Within rSCAN, Ti₆PtGa in Pm3̄, #200 is found to have a ΔEf of -0.5 eV atom⁻¹.
Within MS1, K₂NaAgF₆ in Fm3̄m, #225 (remark: doubtful: a missing or small moment may come from starting with too little spin, or none) is found to have a ΔEf of -2.1 eV atom⁻¹.
PdCu₂Al in F4̄3m, #216 was studied in rSCAN (remark: doubtful: it includes the strain energy of another functional's geometry), where its ΔEf equals -0.4 eV atom⁻¹.
Zr₂VC₃ in P4/mmm, #123 was studied in DFT-HSE06 (remark: doubtful: it includes the strain energy of another functional's geometry), where its ΔEf equals -0.7 eV atom⁻¹.
CsLiCd₃O₄ in Cm, #8 was studied in DFT-PBEsol, where its ΔEf equals -1.2 eV atom⁻¹.
Within PET-OMAD-S (machine-learned potential), TaVNbRu in Imma, #74 is found to have a ΔEf of -0.2 eV atom⁻¹.
BiTeO in I4/mmm, #139 was studied in r2SCAN+D4, where its ΔEf equals -0.7 eV atom⁻¹.
Experiment gives KHF2 (I4/mcm) a formation enthalpy of -930.9 kJ/mol (tetragonal, 298 K). alpha-KHF₂ was studied in SevenNet-0 (machine-learned potential), where its ΔEf equals -2.3 eV atom⁻¹.
VCu₃ in Pm3̄m, #221 was studied in DFT-r2SCAN, where its ΔEf equals 0.2 eV atom⁻¹.
Within MACE-MPA-0+D3(BJ) (machine-learned potential), Cd₂SiGeN₄ in I4̄, #82 is found to have a ΔEf of -0.4 eV atom⁻¹.
In₄As₃P in Cm, #8 was studied in DFT-PBEsol, where its ΔEf equals -0.2 eV atom⁻¹.
InGa5NPSb4 in Pmm2 was studied in DFT-r2SCAN, where its ΔEf equals -0.2 eV atom⁻¹.
CoAgSn₄ in P4/mmm, #123 was studied in TPSS (remark: doubtful: it includes the strain energy of another functional's geometry), where its ΔEf equals 0.0 eV atom⁻¹.
Within DFT-PBEsol, SrLaIr₂P₂ in P3̄m1, #164 is found to have a ΔEf of -1.0 eV atom⁻¹.
Within r2SCAN+SOC, Zn₂SnSiAs₃P in P1, #1 is found to have a ΔEf of -0.3 eV atom⁻¹.
In experiments on Ga2Te3 (α, F-43m), the formation enthalpy is -239 kJ/mol. Within GAM, Ga2Te3 in I41md (remark: doubtful: it includes the strain energy of another functional's geometry) is found to have a ΔEf of -0.3 eV atom⁻¹.
Within DFT-PBEsol, TaSi₂C₃ in Imm2, #44 is found to have a ΔEf of 0.1 eV atom⁻¹.
Within DFT-PBEsol, Mg2Y6GaSi3 in I4mm is found to have a ΔEf of -0.4 eV atom⁻¹.
Within DFT-PBEsol, Gd₃ScC in Pm3̄m, #221 is found to have a ΔEf of 0.0 eV atom⁻¹.
Y3TiRu4 in P4/mmm was studied in DFT-PBEsol, where its ΔEf equals -0.3 eV atom⁻¹.
Al₂CS in I4̄2d, #122 was studied in r2SCAN+D3(BJ), where its ΔEf equals -0.8 eV atom⁻¹.
Within DFT-HSE06, Rb₂Sb₂STe₂Se in P1, #1 is found to have a ΔEf of -0.7 eV atom⁻¹.
Within BEEF-vdW, HgAlPSe in R3m, #160 is found to have a ΔEf of -0.3 eV atom⁻¹.
Within DFT-HSE06, Mo₆RuAlC₄ in P6̄m2, #187 (remark: doubtful: it includes the strain energy of another functional's geometry) is found to have a ΔEf of 0.0 eV atom⁻¹.
Within DFT (LDA), Ag2CuAsSe4 in I-4 is found to have a ΔEf of 0.0 eV atom⁻¹.
Within DFT-r2SCAN, NiCuSn in I4/mmm, #139 (remark: doubtful: it includes the strain energy of another functional's geometry) is found to have a ΔEf of -0.1 eV atom⁻¹.
MgHgZn2Se4 in P3m1 was studied in DFT-PBEsol, where its ΔEf equals -0.7 eV atom⁻¹.
Within DFT-HSE06, Zr₄SnPN₂ in P6̄m2, #187 is found to have a ΔEf of -1.4 eV atom⁻¹.
PdTa2S4Se2 in C2/m was studied in DFT (LDA) (remark: doubtful: it includes the strain energy of another functional's geometry), where its ΔEf equals -0.9 eV atom⁻¹.
Ti₅W in Cmmm, #65 was studied in PET-OMat-S (machine-learned potential), where its ΔEf equals 0.0 eV atom⁻¹.
Within DFT-r2SCAN, NiCu in R-3m is found to have a ΔEf of 0.0 eV atom⁻¹.
GeSi2 in P3m1 was studied in DFT-HSE06 (remark: doubtful: it includes the strain energy of another functional's geometry), where its ΔEf equals 0.0 eV atom⁻¹.